r²SCAN predicts that Cr2CoGa in Pmma, #51 has a theoretical density of 7.74 g/cm3, a signed distance to the hull of all other phases (positive above) of 49 meV per atom, a cohesive energy (E_coh) of 3.68 eV/atom and a density of states at the Fermi level of 0.46 per eV per atom.
r²SCAN gives BaZnSbTe4 in Pc a theoretical density of 5.77 g/cm3, a signed distance to the hull of all other phases (positive above) of 64 meV per atom, a cohesive energy (E_coh) of 2.93 eV/atom and a density of states at the Fermi level of 0.13 per eV per atom.